Calculated properties

DFT (PBEsol) predicts that Ga5AlN6 in No. 146 has a minimum optical phonon frequency ω_min at the Γ point (imaginary modes negative) of 143.2 1/cm, an orientationally averaged electronic relative permittivity εr,∞ of 5.629, a long-wavelength index of refraction (isotropic average) of 2.373 and a birefringence (ne − no) of 0.038.

DFT (PBE) gives Ta3Ni2Si in No. 227 (at a pressure of 10 GPa) (remark: doubtful: the average over energy may be far from the value at the Fermi level itself, and can even change the other way) a density of states within about 0.4 eV of the Fermi energy of 0.825 states/eV per atom.

DFT (PBE) gives CdCu2 in No. 139 an average volume per atom of 15 Å³/atom.

DFT (PBE) gives TaN in P63/mmc (on the lattice of HfN) (remark: doubtful) a mean Fermi speed of 4.987 10⁵ m/s.